First-principles data

Within r2SCAN+rVV10//rev-vdW-DF2, the reaction Ru(C6H6)(chd)(g) + Al(CH3)3(g) → RuAl(s) + chd(g) + 25/21 C6H6(g) + 3/14 H2(g) + 13/7 CH4(g) (chd: 1,3-cyclohexadiene) (remark: this method missed its lab check, putting depositions too far uphill) is found to have a reaction energy (electronic) of -2.95 eV, a Δ_rG at 200 °C, p_i = 1 bar for every gas of -4.11 eV, a Δ_rG at 300 °C, p_i = 1 bar for every gas of -4.34 eV and a Δ_rG at 400 °C, p_i = 1 bar for every gas of -4.57 eV.

the dissociation of SiCl2F* into SiClF* and Cl* on Si-terminated hexagonal MoSi2(10-11) was studied in RPBE//rev-vdW-DF2 (remark: the saddle has no imaginary mode on a rigid slab), where its forward barrier E_a,fwd, referenced to the adsorbed reactant equals 0.13 eV.

Within r2SCAN meta-GGA, bulk GaN (P63mc) in which tin occupies 6.25% of the gallium positions (impurity density 2.7×10²¹ cm⁻³) (neutral dopants in a periodic supercell, undoped r2SCAN lattice parameters, without SOC) (remark: the same calculation in HSE06 missed its lab check) is found to have a calculated energy gap change of the dopant-free host with an equal number of excess electrons in a homogeneous neutralizing background of -0.053 eV, an increase in the optical gap ΔE_g,opt (undoped host, equal electron density in jellium) of 2.169 eV, an optical effective mass m*_opt of the dopant-free host with as many extra electrons and a uniform neutralizing background of 0.637 mₑ and an unscreened plasma frequency of the undoped host with the same number of electrons in a jellium background of 2.44 eV.

The reaction RuO4 → RuO3* + O* at a full inhibitor layer of trimethoxy(propyl)silane (bound by Si(nPr)(OMe)3 → SiC5H13O2* + CH3O*; 1.7 per nm²) on bare TiN(100) (1.78 nm² cell) was studied in r2SCAN+rVV10 (remark: not checked against measurements; an unconfirmed saddle; other bonds change too), where its E_TS − E(separated reactants) equals -11.58 eV and its transition-state destabilization by the inhibitor (positive if raised), inhibited minus uninhibited surface at their respective best sites equals -4.59 eV.

the reaction CHC(O)CH2O* + O* → CHC(O)CHO* + OH* on the Cu(111) surface was studied in rev-vdW-DF2, where its C-H separation at the saddle point for the dissociating bond equals 1.31 Å, its H–O distance in the transition state, forming bond equals 1.33 Å, its magnitude of the TS imaginary frequency with the slab atoms held fixed equals 1308 cm-1, its net Bader charge of the adsorbate at the transition state equals -1.95 e and its zero-point energy correction to the forward activation energy equals -0.18 eV.

A Ga atom (bonded to 4 O; 2.97 Å from the defect) at an O vacancy holding one H (charge +1; as H on metal; the missing O was bonded to 1 In, 1 Ga and 1 Zn; nearest metals Zn at 1.7 Å, In at 2.1 Å, Ga at 2.5 Å, Ga at 3.0 Å and Zn at 3.6 Å) in amorphous InGaZnO_x (In/Ga/Zn molar ratio 2/1/1) was studied in HSE06 on r2SCAN geometries (remark: such values missed their lab check; a learned potential made the glass; includes a lasting rearrangement of the glass), where its ⁷¹Ga quadrupolar coupling constant C_Q equals 31.3 MHz.

the aqueous cleavage of the In-O bond of In(OH)2(H2O)-OIn(OH)2(H2O) (a cluster model of In2O3) by HF (3 further explicit waters, etchant at 1 mol/L, a path on which the metal first binds the new group) was studied in ωB97M-V/SMD//B3LYP-D4 (remark: this method missed its lab check; the metal has fewer neighbors than in many solids, so may react far more easily than its film; the metal may hold too few waters; ωB97M-V's barriers on metals are below measured ones; forms with a further bridge, which can be much lower, were left out), where its activation free energy at 25 °C (largest rise from the reactants or any earlier minimum) equals 58.1 kJ/mol and its log10 k (Eyring, per bond, k in s⁻¹, 25 °C, 1 M etchant) equals 2.6.

MoO(OH)F2 adsorbed on Mo(110) was studied in RPBE//rev-vdW-DF2 (remark: the same calculation in rev-vdW-DF2 missed its lab check), where its formation energy ΔE_f with respect to solid molybdenum and gaseous HF, H2O and H2 equals -2.84 eV.

Within r2SCAN+rVV10, the etch step (*O)2SiF2 + H2S(g) → (*O)SiF2(SH) + *OH (H2S breaking the Si-O back bond; once the site has reacted with 1 HF) on a-SiO2 with 4.1 surface OH sites per nm² (attack on the 1.61 Å bond of the Si with pre-reaction bonds to F (1.57, 1.58 Å) and O (1.60, 1.61 Å), in a cell of 1.45 nm²) (remark: one patch of a glass that a learned potential made; one site of one small amorphous model; the surface is metastable, as it has a lower form; charges from the smooth valence density) is found to have a total Bader charge Q of the gas-derived atoms in the TS structure of 0.03 e and a summed Bader partial charge of the atoms supplied by the gas (after reaction, before product desorption) of 0.07 e.

The Mg–O complex (Mg_Zn–O_i) in GaInO4Zn in P2/m, no. 10 (ordered-cation model, ground-state structure for each q) was studied in HSE06 hybrid DFT (remark: the pair may not be bound; not checked against measurements), where its defect level E(0/-2) − E_v, hydrostatic strain with ΔV/V₀ = -1.5% equals 2.654 eV, its defect level E(0/-2) − E_v, hydrostatic strain with ΔV/V₀ = +1.5% equals 2.701 eV, its (0/-2) charge transition level above the VBM at -2% biaxial strain in the (001) plane equals 2.806 eV, its (0/-2) charge transition level above the VBM at +2% biaxial strain in the (001) plane equals 2.500 eV, its thermodynamic transition level ε(0/-2) relative to the valence band maximum, uniaxial stress along [100] giving -1% strain equals 2.686 eV and its thermodynamic transition level ε(0/-2) relative to the valence band maximum, uniaxial stress along [100] giving +1% strain equals 2.675 eV.

Within DD-r2SCAN, Si at the Hf position (Si_Hf) in baddeleyite-type HfO2 (lowest formation energy configuration for each q) (remark: the supercell may bias an open shell's anisotropy; not checked against measurements) is found to have a gradient of formation energy against tensile biaxial strain, (001) plane, charge -1, p-type limit (E_F at VBM) of -28 meV/% and a formation energy strain slope, uniaxial tension ∥ [100], q = -1, E_F − E_VBM = 0 of -90 meV/%.

Within scalar-relativistic MP2, the lanthanum–mercury neutral-atom pair in isolation (most stable electronic state found, E = 0 for the dissociated atoms) (remark: not checked against measurements) is found to have an interaction energy ΔE_int at 1.6 Å of 30.93 eV, an interaction energy ΔE_int at 1.8 Å of 14.76 eV, an interaction energy ΔE_int at 2 Å of 6.981 eV, an interaction energy ΔE_int at 2.2 Å of 3.138 eV, an interaction energy ΔE_int at 2.4 Å of 1.228 eV and an interaction energy ΔE_int at 2.6 Å of 0.326 eV.